DFT results

When monoclinic Ba3HfTi2N6(001) (C2/m) is calculated with RPBE, the adsorption energy of C by RPBE is 2.79 eV.
When monoclinic Pd2GeSb(001) (P21/m) is calculated with RPBE, the adsorption energy of C by RPBE is 4.10 eV, the adsorption energy of CH3 by RPBE is 0.89 eV and the adsorption energy of C less that of CH3 by RPBE is 3.21 eV.
When tetragonal Co2Ni7Si3(113) (P4/mmm) is calculated with RPBE, the adsorption energy of C by RPBE is 2.04 eV, the adsorption energy of O by RPBE is -0.06 eV and the adsorption energy of C less that of O by RPBE is 2.10 eV.
We ran RPBE on tetragonal MgPd2Al2(201) (P4/mbm) and found that its adsorption energy of C by RPBE is 2.82 eV, its adsorption energy of CH3 by RPBE is 0.64 eV and its adsorption energy of C less that of CH3 by RPBE is 2.18 eV.
When hexagonal Nd2Ni12P7(10-10) (P-6) is calculated with RPBE, the adsorption energy of C by RPBE is 2.72 eV, the adsorption energy of O by RPBE is -1.02 eV and the adsorption energy of C less that of O by RPBE is 3.74 eV.
When rhombohedral LiRhPd3Zn3 (R-3m) is calculated with RPBE (remark: +2.48 eV on another face), the adsorption energy of C by RPBE is 2.88 eV.
We ran RPBE on the (101) surface of LuCoSi (Pnma) and found that its adsorption energy of C by RPBE is 2.02 eV.
We ran RPBE on cubic MgPd2Ga(110) (Fm-3m) (slab: large) and found that its adsorption energy of C by RPBE is 3.55 eV, its adsorption energy of CH3 by RPBE is 1.22 eV and its adsorption energy of C less that of CH3 by RPBE is 2.32 eV.
We ran RPBE on B20 MnSi(110) (P213) (slab: large) and found that its adsorption energy of C by RPBE is 2.00 eV, its adsorption energy of O by RPBE is -0.66 eV and its adsorption energy of C less that of O by RPBE is 2.67 eV.
When monoclinic IrPbSnGe(100) (P21/c) (slab: large) is calculated with RPBE, the adsorption energy of C by RPBE is 3.98 eV, the adsorption energy of CH3 by RPBE is 1.12 eV and the adsorption energy of C less that of CH3 by RPBE is 2.86 eV.
We ran RPBE on tetragonal Pt2Zn5Al(112) (P4/mmm) (slab: large) and found that its adsorption energy of C by RPBE is 3.61 eV, its adsorption energy of O by RPBE is -0.31 eV and its adsorption energy of C less that of O by RPBE is 3.92 eV.
We ran RPBE on the (112) surface of Ni3Be (I4/mmm) (slab: large) and found that its adsorption energy of C by RPBE is 2.13 eV, its adsorption energy of O by RPBE is -0.24 eV and its adsorption energy of C less that of O by RPBE is 2.37 eV.
When the (011) surface of MnP-type PdGe (Pnma) is calculated with RPBE, the adsorption energy of C by RPBE is 3.99 eV, the adsorption energy of CH3 by RPBE is 0.47 eV and the adsorption energy of C less that of CH3 by RPBE is 3.51 eV.
When orthorhombic PrPdGa2(010) (Cmcm) (slab: large) is calculated with RPBE, the adsorption energy of C by RPBE is 2.79 eV, the adsorption energy of CO by RPBE is -0.75 eV and the adsorption energy of C less that of CO by RPBE is 3.54 eV.
When cubic Mg2Pd6B(111) (Fm-3m) (slab: large) is calculated with RPBE, the adsorption energy of C by RPBE is 3.21 eV, the adsorption energy of CH3 by RPBE is 0.82 eV and the adsorption energy of C less that of CH3 by RPBE is 2.39 eV.
We ran RPBE on monoclinic Co3NiAlSi3(011) (Pm) and found that its adsorption energy of C by RPBE is 2.49 eV.